Computed values

Bi2Te3 monolayer on a TiTe2 electrode by r2SCAN+rVV10 with HSE06 band edges (remark: this method failed a lab check: a barrier's change between two contacts, against spectra) => E_F − E_v at the interface 0.713 eV
a-Al2O3 covered by ScSi by r2SCAN with HSE06 band edges (remark: a learned potential made the glass; doubtful) => E_F − E_v at the interface 4.84 eV
ScW on amorphous Al2O3 by r2SCAN with HSE06 band edges (remark: a learned potential made the glass; doubtful) => E_F − E_v at the interface 4.96 eV
a-Al0.5Si0.5O0.39N0.91/GaN heterojunction by r2SCAN with hybrid band edges (remark: a learned potential made the glass) => valence band offset (barrier for holes from the semiconductor into the insulator) -0.490 eV
Ni3Si on amorphous HfO2 by r2SCAN with HSE06 band edges (remark: a learned potential made the glass; doubtful) => E_F − E_v at the interface 3.68 eV
a-HfO2 covered by Ta3Ir by r2SCAN with HSE06 band edges (remark: a learned potential made the glass; doubtful) => E_F − E_v at the interface 4.10 eV
a-Sc2Si2O7/4H-SiC heterojunction by r2SCAN with hybrid band edges (remark: a learned potential made the glass) => valence band offset (barrier for holes from the semiconductor into the insulator) 2.85 eV
a-ZrO2 covered by In by r2SCAN with HSE06 band edges (remark: a learned potential made the glass; doubtful) => E_F − E_v at the interface 3.90 eV
amorphous Si1O1.22N0.52 on GaN by r2SCAN with hybrid band edges (remark: a learned potential made the glass) => valence band offset (barrier for holes from the semiconductor into the insulator) 0.194 eV
P6/mmm MgB2(10-11) on Pbca PdSe2(001) by r2SCAN+rVV10 with HSE06 band edges (remark: this method failed a lab check: a barrier's change between two metals on one substrate) => E_F − E_v at the interface 0.274 eV
YPt2(111) [Fd-3m]/ZrO2(111) [Fm-3m] interface by r2SCAN+rVV10 with HSE06 band edges (remark: this method failed a lab check: a barrier's change between two metals on one substrate) => E_F − E_v at the interface 3.97 eV
a-SiO2 covered by Ta3Sr by r2SCAN with HSE06 band edges (remark: a learned potential made the glass; doubtful) => E_F − E_v at the interface 6.26 eV
a-HfO2 covered by Nb3Tc by r2SCAN with HSE06 band edges (remark: a learned potential made the glass; doubtful) => E_F − E_v at the interface 4.08 eV
amorphous Sm0.7Zn0.3O1.35 on 4H-SiC by r2SCAN with hybrid band edges (remark: a learned potential made the glass; 4f levels left out) => valence band offset (barrier for holes from the semiconductor into the insulator) 2.39 eV
Nb3Pb on amorphous HfSiO4 by r2SCAN with HSE06 band edges (remark: a learned potential made the glass; doubtful) => E_F − E_v at the interface 4.33 eV
a-Al2O3 covered by Lu3Ti by r2SCAN with HSE06 band edges (remark: a learned potential made the glass; doubtful) => E_F − E_v at the interface 5.00 eV
a-Si0.8Ba0.2O1.8/GaN heterojunction by r2SCAN with hybrid band edges (remark: a learned potential made the glass) => valence band offset (barrier for holes from the semiconductor into the insulator) 1.63 eV
a-Al2O3 covered by Nb3Cu by r2SCAN with HSE06 band edges (remark: a learned potential made the glass; doubtful) => E_F − E_v at the interface 4.48 eV
amorphous Al0.9Ho0.1O1.5 on GaN by r2SCAN with hybrid band edges (remark: a learned potential made the glass; 4f levels left out) => valence band offset (barrier for holes from the semiconductor into the insulator) 1.51 eV
CrSi3 on amorphous Al2O3 by r2SCAN with HSE06 band edges (remark: a learned potential made the glass; doubtful) => E_F − E_v at the interface 4.14 eV
a-HfSiO4 covered by InTi by r2SCAN with HSE06 band edges (remark: a learned potential made the glass; doubtful) => E_F − E_v at the interface 4.65 eV
a-HfO2 covered by AuBa by r2SCAN with HSE06 band edges (remark: a learned potential made the glass; doubtful) => E_F − E_v at the interface 4.59 eV
a-Al2O3 covered by AgSi by r2SCAN with HSE06 band edges (remark: a learned potential made the glass; doubtful) => E_F − E_v at the interface 4.24 eV
a-Hf0.7Ca0.3O1.7/GaN heterojunction by r2SCAN with hybrid band edges (remark: a learned potential made the glass) => valence band offset (barrier for holes from the semiconductor into the insulator) 1.09 eV
Cs(110) [Im-3m]/TlBiS2(10-14) [R-3m] interface by r2SCAN+rVV10 with HSE06 band edges (remark: this method failed a lab check: a barrier's change between two metals on one substrate) => E_F − E_v at the interface 1.00 eV
a-SiO2 covered by Pt3Ag by r2SCAN with HSE06 band edges (remark: a learned potential made the glass; doubtful) => E_F − E_v at the interface 4.81 eV
a-SiO2 covered by Pb3Mo by r2SCAN with HSE06 band edges (remark: a learned potential made the glass; doubtful) => E_F − E_v at the interface 5.36 eV
a-SiO2 covered by Ru3W by r2SCAN with HSE06 band edges (remark: a learned potential made the glass; doubtful) => E_F − E_v at the interface 5.02 eV
a-CaO/GaN heterojunction by r2SCAN with hybrid band edges (remark: a learned potential made the glass) => valence band offset (barrier for holes from the semiconductor into the insulator) 0.582 eV; vs expt.: the interface of GaN with CaO: valence band offset 1 eV (GaN's edge is the higher, film, XPS)
amorphous Al0.8Si0.2O0.97N0.42 on GaN by r2SCAN with hybrid band edges (remark: a learned potential made the glass) => valence band offset (barrier for holes from the semiconductor into the insulator) 0.280 eV
a-SiO2 covered by Rh3Bi by r2SCAN with HSE06 band edges (remark: a learned potential made the glass; doubtful) => E_F − E_v at the interface 5.12 eV
Ti3Hf on amorphous ZrO2 by r2SCAN with HSE06 band edges (remark: a learned potential made the glass; doubtful) => E_F − E_v at the interface 4.18 eV